DFT results

YMgIn in P-62m was studied in r2SCAN+rVV10, where its magnetization M equals 0.0 μB/atom.
The (112) surface of MnCoAs in Pnma was studied in DFT-r2SCAN, where its WF equals 4.4 eV.
Within GW (G0W0 from HSE06), Ba4GaSbO8 in Cmmm is found to have a computed band-gap energy of 5.2 eV.
Within r2SCAN+U, MnV2O5 in Cmcm is found to have a mean atomic volume of 11 Å3/atom.
Within DFT-r2SCAN, the (211) surface of La₁₂Ni₆Ga in Im-3 (spin polarisation off) is found to have an E_surf of 0.9 J m⁻².
Within r2SCAN+U, CrTi₂O₅ in P-1 is found to have a bulk modulus B0 of 204 GPa.
Within the RPA on the spins' coupling (on r2SCAN+U's orbitals), trimanganese bis(orthophosphate) in P2₁/c is found to have an E_AFM − EFM (RPA) of -9 meV per magnetic atom.
K₂TeS₄ in C2/m was studied in r2SCAN+rVV10, where its E_f equals -0.7 eV/atom.
The (011) surface of ordered Hf₀.₂₅Ti₀.₇₅O₂ in P2/c was studied in r2SCAN+U, where its E_vac − E_VBM equals 7.7 eV.
Within DFT-r2SCAN, Ba2RhGe in R3m (remark: the magnetic order is undecided) is found to have a magnetization M of 0.2 μB/atom.
The (110) surface of ε-zinc dihydroxide was studied in r2SCAN+rVV10, where its E_surf equals 0.8 J m⁻².
strontium zirconium selenide in Pnma (compare: mixture) was studied in DFT (LDA), where its volume in the local-density approximation equals 24.11 Å3/atom and its E_f (LDA) equals -1.660 eV/atom.
Hf2TiN3 in P-3m1 (double counting: following, bands: r2scan, kelvin: 600) was studied in r2SCAN+DMFT at 600 K, paramagnetic, where its gap in the paramagnetic DMFT spectral function equals 0.0 eV, its DMFT mass renormalization equals 1.12, its long-time μ_loc (DMFT) equals 0.12 Bohr magnetons and its instantaneous local moment (DFT+DMFT) equals 1.438 Bohr magnetons.
Pt5SnP in P4/mmm was studied in DFT-r2SCAN, where its mean atomic volume equals 16 Å3/atom.
SrCu₃Ga₂ in Cmcm was studied in the RPA on formation and cohesion (on r2SCAN's orbitals), where its E_coh (RPA) equals 3.05 eV/atom and its RPA formation energy equals -0.26 eV/atom.
zeta-Mn2N in Pbcn was studied in DFT-r2SCAN (remark: not an altermagnet), where its current spin polarization along the optimal direction equals 0.00 %, its maximal altermagnetic spin-splitting energy equals 0.00 eV and its average altermagnetic (AM) splitting of opposite-spin bands equals 0.000 eV.